According to r²SCAN+rVV10//rev-vdW-DF2, CH3CH2OH adsorbed on a Ru(0001) slab already carrying 3.1 Me-amd per nm² (1.59 nm² cell, Me-amd: N,N'-dimethylacetamidinate) (remark: the same calculation in rev-vdW-DF2 missed its lab check on clean surfaces; the clean surface's cell may differ in width; it binds differently on the clean surface) has a change in adsorption energy from the clean surface (positive if weaker) of 0.43 eV.
At the optB88-vdW//rev-vdW-DF2 level, TiCpCl3 adsorbed on Al-terminated γ-TiAl(110) precovered with 3.7 CH3CH(CH2)CH3 per nm² (1.37 nm² surface supercell) (remark: the same calculation in rev-vdW-DF2 missed its lab check on clean surfaces; the surface itself rearranges; may include a further rebuilding of the surface; it binds differently on the clean surface) shows a change in adsorption energy from the clean surface (positive if weaker) of 0.34 eV.
At the rev-vdW-DF2 level, C2H5 on Mo(110) with 2.9 preadsorbed (CH3)3CN per nm² (1.75 nm² surface supercell) (remark: this method missed its lab check on clean surfaces; the clean surface's cell may differ in width) shows a change in adsorption energy from the clean surface (positive if weaker) of 0.31 eV.
At the rev-vdW-DF2 level, Co(iPr-dad)2 adsorbed on Co/Si-terminated CoSi(100) precovered with 3.8 I per nm² (1.56 nm² cell, iPr-dad: 1,4-diisopropyl-1,4-diazabutadiene) (remark: this method missed its lab check on clean surfaces; the search may have missed a lower arrangement of the layer; it binds differently on the clean surface) shows a change in adsorption energy from the clean surface (positive if weaker) of -0.17 eV.
According to rev-vdW-DF2, CH3OH adsorbed on the (111) face of iridium with an existing adlayer of 1.9 acac/nm² (1.61 nm² cell, acac: acetylacetonate) (remark: this method missed its lab check on clean surfaces; the clean surface's cell may differ in width) has a change in adsorption energy from the clean surface (positive if weaker) of -0.10 eV.
At the rev-vdW-DF2 level, adsorbed SiH3CH3 on tetragonal MoSi2(112) (Si termination, 19.4 Mo/nm² preadsorbed) (1.24 nm² surface supercell) (remark: this method missed its lab check on clean surfaces; an adsorbed state may be short-lived; it may split as it lands; it binds differently on the clean surface) shows a change in adsorption energy from the clean surface (positive if weaker) of -1.83 eV.
According to rev-vdW-DF2, SiH4 adsorbed on Ru/Si-terminated CsCl-type RuSi(110) precovered with 3.1 PF3 per nm² (0.97 nm² surface supercell) (remark: this method missed its lab check on clean surfaces; an adsorbed state may be short-lived; it may split as it lands) has a change in adsorption energy from the clean surface (positive if weaker) of 0.30 eV.
At the RPBE//rev-vdW-DF2 level, Rh(EtCp)(CO)2 adsorbed on Rh(111) precovered with 10.2 H per nm² (1.57 nm² surface supercell) (remark: the same calculation in rev-vdW-DF2 missed its lab check on clean surfaces; it may split as it lands) shows a change in adsorption energy from the clean surface (positive if weaker) of 0.26 eV.